Task: estimate the hybrid DFT (HSE06) result for BeHg4Se3TeS (C2).
Answer: computed band gap 0.5 eV